First-principles data

Zr$_3$RuRh$_2$ (P4/mmm, tetragonal), substitutional Pd on the Ru site (PdRu), 1 in 4 by DFT (LDA) (remark: doubtful: it includes the strain energy of another functional's geometry) => substitution energy 0.20 eV
A15 Cr$_3$Pt (Pm$\bar{3}$n, cubic), substitutional Sn on the Pt site (SnPt), 25% Sn by DFT-PBEsol => density of electronic states g(E) within roughly 0.4 eV on either side of the Fermi level 1.150 states/eV per atom
CsNbCl$_6$ (R$\bar{3}$m, rhombohedral), substitutional Ti on the Nb site (TiNb), 1 in 4 by DFT-r2SCAN => total magnetic moment per cell 1 μB, largest atomic spin magnetic moment 0.123 μB
Nb2Fe (I4/mcm) by DFT-r2SCAN => density of electronic states g(E) within roughly 0.2 eV on either side of the Fermi level 0.953 states/eV per atom
Pt$_2$Pd$_8$Bi (C2/m, monoclinic) by DFT-r2SCAN => cell volume per atom 15.7 Å³/atom
MgSc$_4$AgZn$_2$ (11$\bar{2}$0) (R$\bar{3}$m, rhombohedral), 9.6 Å film by r2SCAN+SOC => density of electronic states g(E) within roughly 0.2 eV on either side of the Fermi level 0.987 states/eV per atom
Ca$_2$PbBr$_6$, neutral Br vacancy defect (VBr) (next to 1 Ca and 2 Pb) in a sheet, 27-atom cell by GAM (remark: doubtful) => conduction band minimum below the vacuum level 4.24 eV
Ba$_2$ScP$_2$ (C2/c, monoclinic), substitutional Se on the P site (SeP), 1 in 12 by DFT-HSE06 => substitution energy -0.45 eV
SrCa2Au (Pnma), (010) surface, 9.9 Å film by DFT-PBEsol => surface energy γ 0.49 J m-2
SiSbSe$_3$ (R$\bar{3}$, rhombohedral), 2D form, 2 layers by r2SCAN+D3(BJ)-ATM+SOC => calculated minimum direct band gap 1.212 eV
Pb$_3$TeO$_4$I$_2$ (Amm2, orthorhombic) by DFT-r2SCAN => electron band mass 0.42 m_e
MnFe$_2$Ni$_3$ (100) (P4/nmm, tetragonal), 3.5 Å film by DFT-PBEsol => calculated bandgap 0.00 eV
SrCaSn (P$\bar{6}$2m, hexagonal) by DFT-r2SCAN => lattice parameter a 8.485 Å, c-axis lattice parameter 5.080 Å, crystal density 3.876 g/cc, average nearest-neighbor distance ⟨d$_{NN}$⟩ 3.350 Å, average distance between Sn and its 9 nearest neighbours 3.449 Å
ScIrCoGa (F-43m), (110) surface, 12.9 Å film by BEEF-vdW => density of electronic states g(E) within roughly 0.2 eV on either side of the Fermi level 0.566 states/eV per atom
KNaPH (11$\bar{2}$0) (P3m1, trigonal), 7.4 Å film by r2SCAN+D3(BJ)-ATM => conduction band minimum below the vacuum level 1.97 eV
Mg$_7$YZn$_5$ (Cm, monoclinic), neutral Zn on the Mg site (ZnMg) (next to 7 Mg, 1 Y and 6 Zn), 26-atom cell, from the pure elements by SevenNet-0 (machine-learned potential) => formation enthalpy 0.01 eV
Sb$_4$As$_2$Te$_3$Se (Cm, monoclinic) by MACE-MPA-0 (machine-learned potential) (remark: doubtful: it includes the strain energy of another functional's geometry) => energy of mixing ΔE$_{mix}$ (reference states: Sb$_2$AsTe$_2$ and Sb$_2$AsSe$_2$, both in space group C2/m) 6.596 meV per atom
CsCl-type NpAs (Pm$\bar{3}$m, cubic) by PBEsol+SOC => density of electronic states g(E) within roughly 0.2 eV on either side of the Fermi level 2.219 states/eV per atom, largest atomic spin magnetic moment 3.420 μB, maximum on-site orbital magnetic moment (absolute value) 2.557 μB [experiment: NpAs (Fm-3m): ordered moment 2.5 μB (for Np, 4.2 K)]
Pt$_5$Cu (010) (Cmmm, orthorhombic), 5.8 Å film by BEEF-vdW => density of electronic states g(E) within roughly 0.2 eV on either side of the Fermi level 1.441 states/eV per atom
SrAuSi (P$\bar{3}$m1, trigonal), substitutional Ba on the Sr site (BaSr), 1 in 18 by r2SCAN+SOC => density of electronic states g(E) within roughly 0.4 eV on either side of the Fermi level 0.545 states/eV per atom
Si (001) (P2$_1$/m, monoclinic), 15.7 Å film, hydrogen-capped by DFT-PBEsol => conduction band minimum below the vacuum level 4.00 eV
CoPS (Pca2$_1$, orthorhombic) by SevenNet-0 (machine-learned potential) => formation energy -0.54 eV atom⁻¹
Ba$_6$Ni$_5$O$_{15}$ (R32, rhombohedral), substitutional Se on the Ni site (SeNi) (site 2 of 3), 1 in 5 by DFT-PBEsol => substitution energy 0.43 eV
Ir$_3$Ni (11$\bar{2}$0) (P$\bar{6}$m2, hexagonal), 8.1 Å film by r2SCAN+SOC => density of electronic states g(E) within roughly 0.2 eV on either side of the Fermi level 1.248 states/eV per atom
SrZn2Sn2 (P21/m), (010) surface, 9.0 Å film by DFT (LDA) (remark: doubtful: it includes the strain energy of another functional's geometry) => surface energy γ 0.76 J m-2
NiCuAl$_3$ (P3m1, trigonal), neutral Ni vacancy defect (VNi), 30-atom cell by SCAN+rVV10 => density of electronic states g(E) within roughly 0.4 eV on either side of the Fermi level 0.210 states/eV per atom
Si$_5$C$_7$ (Pm, monoclinic), neutral Si vacancy defect (VSi) (site 4 of 5), 24-atom cell, Si-rich by r2SCAN+D4 => formation enthalpy 3.11 eV
AgCu6 (I4/mmm), Au substituting for Ag, 1 in 5 by r2SCAN+SOC => density of electronic states g(E) within roughly 0.4 eV on either side of the Fermi level 0.282 states/eV per atom
Ba$_2$SH$_2$ (10$\bar{1}$1) (P$\bar{3}$m1, trigonal), 10.2 Å film by DFT-HSE06 => distance between the top and bottom atomic planes of the slab 9.662 Å, closest atom–atom distance 2.465 Å
ScNi2Ge2 (I4/mmm), (100) surface, 5.8 Å film by BEEF-vdW => work function φ 4.47 eV
Co$_7$NiB$_8$ (Pm, monoclinic) by DFT-r2SCAN (remark: doubtful: the average over energy may be far from the value at the Fermi level itself, and can even change the other way) => density of electronic states g(E) within roughly 0.4 eV on either side of the Fermi level 0.303 states/eV per atom
Sr$_4$HfCoO$_8$ (Cmmm, orthorhombic), neutral O interstitial (O$_\text{i}$), 28-atom cell by DFT-PBEsol => density of electronic states g(E) within roughly 0.4 eV on either side of the Fermi level 0.311 states/eV per atom, spin polarisation in the vicinity of the Fermi level -69.11 %, total magnetic moment per cell 2 μB, largest atomic spin magnetic moment 0.732 μB